Simulation summary

BaInAuGe2 [I4mm], neutral Ge vacancy, 25-atom cell | HSEsol | near-Fermi-level density of states (DOS, window half-width ≈ 0.4 eV) 0.356 states/eV per atom
Ni3AuSn2Bi [P1, No. 1] | LDA | near-Fermi-level density of states (DOS, window half-width ≈ 0.4 eV) 0.539 states/eV per atom
ordered Sr3Al0.5In0.5O [Fm-3m, No. 225] | HSE06 (remark: doubtful: the cells may be in different spin or electronic states, so their differences needn't come from the stated change) | near-Fermi-level density of states (DOS, window half-width ≈ 0.4 eV) 0.543 states/eV per atom
Ca3YAu4 [Im-3m, No. 229], neutral Au_Ca center, supercell size: 32 atoms | r2SCAN+rVV10 | near-Fermi-level density of states (DOS, window half-width ≈ 0.4 eV) 0.584 states/eV per atom
HfTiC2 [R3m] | vdW-DF3-opt2 | near-Fermi-level density of states (DOS, window half-width ≈ 0.4 eV) 0.163 states/eV per atom
HfIrRhSn [I-4m2], Ta substituting for Hf, 1 in 8 | vdW-DF2 | near-Fermi-level density of states (DOS, window half-width ≈ 0.4 eV) 0.527 states/eV per atom
η-Ti4Cu2O, Cd_Ti center (6-fold site), 1 of 16 replaced | SOGGA11 | near-Fermi-level density of states (DOS, window half-width ≈ 0.4 eV) 1.023 states/eV per atom | net magnetic moment of the simulation cell (spin only) 0.002 μB | maximum local spin moment 0.000 μB
SrLaRu2Si2 [P4mm] | r2SCAN | near-Fermi-level density of states (DOS, window half-width ≈ 0.4 eV) 0.585 states/eV per atom
V2W3N5 [Cm, No. 8] | LDA | near-Fermi-level density of states (DOS, window half-width ≈ 0.4 eV) 0.509 states/eV per atom
BaAgSi [P213, No. 198], La_Ba center, 1 of 8 replaced | r2SCAN | near-Fermi-level density of states (DOS, window half-width ≈ 0.4 eV) 0.461 states/eV per atom
FeGe2 [I4/mcm] | r2SCAN+rVV10 | near-Fermi-level density of states (DOS, window half-width ≈ 0.4 eV) 0.401 states/eV per atom | spin polarisation near the Fermi level -5.84 % | maximum local spin moment 2.006 μB; vs lab value: ordered moment 1 μB (for Fe, 4.2 K, approximate)
Ba2SrPd4Bi3 [C222, No. 21], Sn_Bi center (5-fold site), 1 of 9 replaced | PBEsol | near-Fermi-level density of states (DOS, window half-width ≈ 0.4 eV) 0.484 states/eV per atom
Ge2Se3 [C2/m, No. 12] | rev-vdW-DF2 | near-Fermi-level density of states (DOS, window half-width ≈ 0.4 eV) 0.462 states/eV per atom
Ag5Zn2Ga4 [P-1, No. 2] | LDA | near-Fermi-level density of states (DOS, window half-width ≈ 0.4 eV) 0.277 states/eV per atom
MoIr2Co [Cmcm, No. 63], neutral Co_Ir center, supercell size: 32 atoms | PBEsol | near-Fermi-level density of states (DOS, window half-width ≈ 0.4 eV) 0.836 states/eV per atom | spin polarisation near the Fermi level 1.38 % | net magnetic moment of the simulation cell (spin only) 1.608 μB | maximum local spin moment 0.811 μB
ScV2B6 [P6/mmm, No. 191], neutral B_i center, supercell size: 27 atoms | LDA | near-Fermi-level density of states (DOS, window half-width ≈ 0.4 eV) 0.341 states/eV per atom